## gaseous GeH3Br, name: bromogermane
G0W0@ωB97X-D3(BJ)//ωB97X-D3(BJ) results
remark: not checked against measurements
binding energy of occupied level 5 (counted from the highest, with levels of like energy grouped): 24.3 eV